Calculated properties

Formula	Symmetry	System	Functional	Remark	Result
Cl1 O1 Y1	No. 166	Te-on-Cl substitution, substituted fraction x = 1/8	DD-RSH-CAM	-	calculated widest gap near the Fermi level 2.894 eV; calculated gap between filled and empty levels 0.000 eV; net spin moment of the cell 1 μB
Al1 Hf6 Mo1	No. 139	(100) surface plane, slab thickness = 9.0 Å	DFT-PBEsol	-	density of states within about 0.2 eV of the Fermi level 0.951 states/eV per atom
Ba1 Br1 H1 O1	No. 62	(010) surface plane, slab thickness = 10.8 Å	DFT-r2SCAN	-	electron affinity 1.09 eV
As1 F6 In1	No. 148	(11-20) surface plane, slab thickness = 11.4 Å	DFT-HSE06	-	calculated band gap 5.38 eV
CoPtCu	P4mm	(110) surface, 3.8 Å film	DFT-r2SCAN	-	density of states within about 0.2 eV of the Fermi level 0.632 states/eV per atom; spin polarisation near the Fermi level -45.07 %; largest spin moment on one atom 2.215 μB
Zr3RuRh2	P-3m1	-	DFT-PBEsol	-	bulk modulus 187 GPa
Ca2Zn4GeSi3	P-4m2	neutral Ca vacancy, 30-atom cell, from the pure elements	PET-OMat-S (machine-learned potential)	-	formation energy 2.39 eV
Nb1 O1	No. 221	-	EV93	-	density of states within about 0.4 eV of the Fermi level 0.388 states/eV per atom
Al4 Co1 Cu1	No. 156	neutral Cu-on-Al antisite (next to 6 Al, 3 Co and 3 Cu), 24-atom cell, chemical potentials of the pure elements	DFT-r2SCAN	-	formation energy 0.55 eV
As1 Se3 Sn1	No. 160	2D sheet, N = 2 layers	N12	-	density of states within about 0.2 eV of the Fermi level 0.533 states/eV per atom
Ag1 As1 Cu1 O4	No. 82	-	DFT-HSE06	doubtful: it relaxed to a cell whose proportions differ from the given one's by over 8%	volume 14.5 Å³ per atom
SrCaSi4	I-4m2	(100) surface, 4.3 Å film	DFT-r2SCAN	-	calculated band gap 0.00 eV
Pd3 V1	No. 194	-	SevenNet-l3i5 (machine-learned potential)	-	lowest optical phonon at the zone centre (negative if imaginary) 46.49 cm⁻¹
B1 Pt1	No. 139	(100) surface plane, slab thickness = 9.5 Å	HISS+SOC	-	work function 5.20 eV
Ga3 In4 Se1 Te6	No. 2	neutral In self-interstitial, 28-site supercell	DFT-PBEsol	-	density of states within about 0.4 eV of the Fermi level 0.418 states/eV per atom
Al1 Sr6 Zn5	No. 65	Ba-on-Sr substitution (8-fold site), doped with 8.33% barium	DFT-PBEsol	-	density of states within about 0.4 eV of the Fermi level 0.680 states/eV per atom
Cu4TiTe4	I-42m	-	revPBE0	-	onset of strong absorption (10 per μm) 2.715 eV; reflectance at 589 nm 31.23 %; refractive index at 589 nm 3.534; extinction coefficient at 589 nm 0.000; refractive index at 193 nm 2.804; extinction coefficient at 193 nm 2.151
Br3 Cs1 K2	No. 71	(010) surface plane, slab thickness = 6.9 Å	PBEsol+D3(BJ)	-	electron affinity 1.52 eV
Cr2GaC MAX phase	No. 194	Au-on-Ga substitution, substituted fraction x = 1/8	MVS	-	density of states within about 0.4 eV of the Fermi level 0.718 states/eV per atom; spin polarisation near the Fermi level 28.61 %; net spin moment of the cell 14.16 μB; largest spin moment on one atom 1.802 μB
two-layer pseudowollastonite (CaSiO3)	-	Y-on-Ca substitution (site 2 of 2), substituted fraction x = 1/6	DFT-r2SCAN	-	lattice constant a 11.82 Å; lattice constant b 6.844 Å; lattice constant c 10.52 Å; mean distance from the doped site to its 8 nearest neighbours 2.429 Å; change in volume per atom 0.252 %
Al2 As5 B2 In1	No. 8	(010) surface plane, slab thickness = 3.8 Å	DFT-HSE06	-	ionization potential 5.81 eV
Ag1 La2 Si1	No. 11	neutral vacancy on the Ag sublattice, 32-site supercell	DFT-r2SCAN	-	mean outward shift of the defect site's first shell of neighbours 0.077 Å; largest shift of a host atom 0.152 Å
SC16 GaAs	Pa-3	Ir substituting for Ga, 1 in 16	LAK	doubtful: it includes the strain energy of another functional's geometry	substitution energy 1.74 eV
Au3 Pt1	No. 187	Pd-on-Pt substitution, substituted fraction x = 1/9	DFT-r2SCAN	-	lattice constant a 2.837 Å; lattice constant c 9.716 Å; mean distance from the doped site to its 12 nearest neighbours 2.862 Å; change in volume per atom -0.022 %